Y<sub>2</sub>MnIr<sub>2</sub> intermetallic [#71] by r²SCAN => EFG V<sub>zz</sub> (Ir) -29.9 ×10²¹ V/m², Ir quadrupolar asymmetry parameter η<sub>Q</sub> 0.61, magnitude of the Ir quadrupole coupling constant 590 MHz, highest nuclear quadrupole resonance frequency of iridium 313 MHz
La<sub>3</sub>Au<sub>2</sub>Zn<sub>3</sub> intermetallic [#63] by r²SCAN => EFG V<sub>zz</sub> (Au) 33.1 ×10²¹ V/m², Au quadrupolar asymmetry parameter η<sub>Q</sub> 0.48, magnitude of the Au quadrupole coupling constant 438 MHz, highest nuclear quadrupole resonance frequency of gold 227 MHz
Ti<sub>5</sub>TaPt<sub>2</sub> intermetallic [#115] by r²SCAN => EFG V<sub>zz</sub> (Pt) 4.11 ×10²¹ V/m², Pt quadrupolar asymmetry parameter η<sub>Q</sub> 0.88
LaAu<sub>2</sub>InGa intermetallic [#129] by r²SCAN => EFG V<sub>zz</sub> (In) 0.15 ×10²¹ V/m²
mercury zinc telluride (HgZnTe<sub>2</sub>) [#31] by r²SCAN+rVV10 => EFG V<sub>zz</sub> (Hg) -3.01 ×10²¹ V/m², Hg quadrupolar asymmetry parameter η<sub>Q</sub> 0.50, magnitude of the Hg quadrupole coupling constant 28.1 MHz, highest nuclear quadrupole resonance frequency of mercury 14.6 MHz
Y2Au2Bi [P4/mbm] by r²SCAN+rVV10 => EFG V<sub>zz</sub> (Au) 11.3 ×10²¹ V/m², Au quadrupolar asymmetry parameter η<sub>Q</sub> 0.70, magnitude of the Au quadrupole coupling constant 150 MHz, highest nuclear quadrupole resonance frequency of gold 80.8 MHz
AcMg2Au [Cmcm] by r²SCAN => EFG V<sub>zz</sub> (Au) 26.8 ×10²¹ V/m², Au quadrupolar asymmetry parameter η<sub>Q</sub> 0.18, magnitude of the Au quadrupole coupling constant 354 MHz, highest nuclear quadrupole resonance frequency of gold 178 MHz
Hf<sub>2</sub>MnPt intermetallic [#123] by r²SCAN => EFG V<sub>zz</sub> (Pt) -20.1 ×10²¹ V/m², Pt quadrupolar asymmetry parameter η<sub>Q</sub> 0.00
Mg<sub>5</sub>IrAu intermetallic [#123] by r²SCAN => EFG V<sub>zz</sub> (Ir) -2.22 ×10²¹ V/m², Ir quadrupolar asymmetry parameter η<sub>Q</sub> 0.00, magnitude of the Ir quadrupole coupling constant 43.9 MHz, highest nuclear quadrupole resonance frequency of iridium 21.9 MHz, EFG V<sub>zz</sub> (Au) 20.3 ×10²¹ V/m², Au quadrupolar asymmetry parameter η<sub>Q</sub> 0.00
CsRbAuBr [R3m] by r²SCAN+rVV10 => EFG V<sub>zz</sub> (Au) 0.52 ×10²¹ V/m², Au quadrupolar asymmetry parameter η<sub>Q</sub> 0.00, magnitude of the Au quadrupole coupling constant 6.92 MHz, highest nuclear quadrupole resonance frequency of gold 3.46 MHz
mercury gallium chloride (HgGa<sub>2</sub>Cl<sub>8</sub>) [#12] by r²SCAN+rVV10 => EFG V<sub>zz</sub> (Hg) -8.34 ×10²¹ V/m², Hg quadrupolar asymmetry parameter η<sub>Q</sub> 0.48, magnitude of the Hg quadrupole coupling constant 78.1 MHz, highest nuclear quadrupole resonance frequency of mercury 40.5 MHz
La<sub>2</sub>Y<sub>2</sub>Pt<sub>3</sub> intermetallic [#199] by r²SCAN => EFG V<sub>zz</sub> (Pt) 27.8 ×10²¹ V/m², Pt quadrupolar asymmetry parameter η<sub>Q</sub> 0.94